r2SCAN molecular dynamics run on initially bare Si(100), with buckled dimers (p(2×2)), then modified (added Br: 1.7 per nm²), recoil ejection of Br from the surface, kick along the outward normal to the Br atom, which has 1 Br-Si bond to the surface and is outermost, 1.18 nm² cell at 0 K, one trajectory after a recoil of 4.976 eV finished: force pulling the Br atom back toward the surface at 16 fs = 2.26 eV/Å, force pulling the Br atom back toward the surface at 34.28 fs = 2.16 eV/Å, force pulling the Br atom back toward the surface at 52.32 fs = 1.85 eV/Å, force pulling the Br atom back toward the surface at 80.14 fs = 1.20 eV/Å, force pulling the Br atom back toward the surface at 111.94 fs = 0.47 eV/Å, force pulling the Br atom back toward the surface at 147.71 fs = 0.24 eV/Å